{"compound": "BaSrSnTiO₆", "space_group": "Pmmm, No. 47", "method": "DFT-PBEsol", "bulk modulus [GPa]": 167}